Calculated properties

formula  case  functional  remark  surface stress σs parallel to the 4.99 Å side of the cell (+ tensile, − compressive) [N/m]  tension-positive surface stress at right angles to the cell's 4.99 Å side [N/m]  magnitude of the surface shear stress along the 4.99 Å cell edge [N/m]
substrate-free Hf₀.₅Zr₀.₅O₂ film 6 cation layers thick, cut parallel to the (100) plane of the antipolar Pbca crystal  clean film at a biaxial strain of -1.5%, Hf planes alternating with Zr planes, indexed to a 10.0 × 5.2 × 5.1 Å bulk cell  r2SCAN+rVV10  not checked against measurements; it may have no barrier to the lower form; only metastable  1.56  4.11  2.87